Calculated properties

Sc3Cu2ZnN in Fd-3m by DFT-r2SCAN => net moment 0.00 μB/atom
Sn₃Pb₂Nb₃Ti₆K in #12 by a learned potential, on a structure that the potential relaxed and DFT didn't => volume by a learned potential, on a structure that it relaxed and DFT didn't 21.33 Å³ per atom, formation energy by a learned potential, on a structure that it relaxed and DFT didn't -0.284 eV per atom, energy above rivals by a learned potential, on a structure that it relaxed and DFT didn't 60 meV per atom